Simulation summary

According to r²SCAN, Al2BGaSb4 in No. 156 (remark: metallic, and in good metals electrons carry most of the heat; the lattice part leaves out scattering by electrons, so may be too high) has a lowest Γ-point phonon frequency excluding acoustic modes (imaginary reported as negative) of 41.41 cm^-1, a directionally averaged lattice thermal conductivity κ_L at room temperature of 18.09 W m-1 K-1, an in-plane (⊥ c) lattice thermal conductivity at room temperature of 19.94 W m-1 K-1 and an average lattice thermal conductivity of the isotopically pure crystal at room temperature of 18.60 W m-1 K-1.

At the r²SCAN level, AgAlTe2 in No. 166 shows a lowest Γ-point phonon frequency excluding acoustic modes (imaginary reported as negative) of 40.54 cm^-1, a ⟨ε_∞⟩ of 8.370 and a n_∞ (orientational average) of 2.893.

At the GGA-PBEsol level, EuSi2 in P6/mmm (remark: not the ground state; doubtful: differences from other cells or methods may come from unequal k-meshes, smearings or other settings) shows a lowest Γ-point phonon frequency excluding acoustic modes (imaginary reported as negative) of 77.47 cm^-1.

According to SevenNet-l3i5 (machine-learned potential), antiperovskite OPbSr3 in No. 221 has a lowest Γ-point phonon frequency excluding acoustic modes (imaginary reported as negative) of 62.72 cm^-1.

According to GGA-PBEsol, IrLaRh in No. 74 has a lowest Γ-point phonon frequency excluding acoustic modes (imaginary reported as negative) of 50.44 cm^-1.

At the GGA-PBEsol level, NbTaW6 in No. 65 shows a lowest Γ-point phonon frequency excluding acoustic modes (imaginary reported as negative) of 144.2 cm^-1, an EPC constant λ of 0.193 and a 300 K electron mean free path of 24.58 nm.

At the PET-OMat-S (machine-learned potential) level, C3Ta3VW2 in No. 156 shows a lowest Γ-point phonon frequency excluding acoustic modes (imaginary reported as negative) of 47.98 cm^-1.

According to rVV10, Cu2O3Si in No. 36 (-1.6% biaxial strain in the (100) plane) has a lowest Γ-point phonon frequency excluding acoustic modes (imaginary reported as negative) of 56.89 cm^-1.

According to GGA-PBEsol, GeSiSn2 in No. 160 has a lowest Γ-point phonon frequency excluding acoustic modes (imaginary reported as negative) of 32.31 cm^-1.

According to GGA-PBEsol, MgPSe2Br in C2/m has a lowest Γ-point phonon frequency excluding acoustic modes (imaginary reported as negative) of 38.34 cm^-1.

According to GGA-PBEsol, Al2PAs in R-3m (+2.4% biaxial strain in the (0001) plane, other dimensions held) has a lowest Γ-point phonon frequency excluding acoustic modes (imaginary reported as negative) of 70.39 cm^-1.

At the vdW-DF level, Cl4CuGa in No. 82 (remark: doubtful: it relaxed to a cell whose proportions differ from the given one's by over 8%) shows a lowest Γ-point phonon frequency excluding acoustic modes (imaginary reported as negative) of 49.53 cm^-1.

At the r²SCAN level, HgS2Sn in No. 156 (remark: doubtful: it relaxed to a cell whose proportions differ from the given one's by over 8%) shows a lowest Γ-point phonon frequency excluding acoustic modes (imaginary reported as negative) of 14.16 cm^-1.

According to rVV10, HfS3SnTe in No. 156 (on the lattice of TiSnS3Te) has a lowest Γ-point phonon frequency excluding acoustic modes (imaginary reported as negative) of 13.56 cm^-1.

At the HSE level, Ag5Ba in No. 216 shows a lowest Γ-point phonon frequency excluding acoustic modes (imaginary reported as negative) of 38.74 cm^-1.

At the MACE-MPA-0 (machine-learned potential) level, HfNW2 in No. 129 shows a lowest Γ-point phonon frequency excluding acoustic modes (imaginary reported as negative) of 72.58 cm^-1.

According to PET-MAD-S 1.6 (machine-learned potential), Ca2O4Sn in No. 55 (+1.5% biaxial strain in the (001) plane) has a lowest Γ-point phonon frequency excluding acoustic modes (imaginary reported as negative) of 103.0 cm^-1.

According to CHGNet 0.3.0 (machine-learned potential), Pt2Te in No. 194 has a lowest Γ-point phonon frequency excluding acoustic modes (imaginary reported as negative) of 63.44 cm^-1.

At the PET-OMat-S (machine-learned potential) level, L12 NbRh3 shows a lowest Γ-point phonon frequency excluding acoustic modes (imaginary reported as negative) of 145.4 cm^-1.

At the r²SCAN level, Al3In3NP5 in No. 156 (at 3 GPa) shows a lowest Γ-point phonon frequency excluding acoustic modes (imaginary reported as negative) of 38.40 cm^-1.

At the r²SCAN level, CaCu4P2 in No. 166 (+0.5% biaxial strain in the (0001) plane) shows a lowest Γ-point phonon frequency excluding acoustic modes (imaginary reported as negative) of 72.08 cm^-1.

According to r²SCAN, AsCaLaSe in No. 160 has a lowest Γ-point phonon frequency excluding acoustic modes (imaginary reported as negative) of 104.2 cm^-1, a ⟨ε_∞⟩ of 8.040 and a n_∞ (orientational average) of 2.836.

According to rVV10, ZnN2F2 in C2/m (at 0.5 GPa) has a lowest Γ-point phonon frequency excluding acoustic modes (imaginary reported as negative) of 63.73 cm^-1.

According to HSE, HfNb3C4 in Pm-3m has a lowest Γ-point phonon frequency excluding acoustic modes (imaginary reported as negative) of 192.0 cm^-1.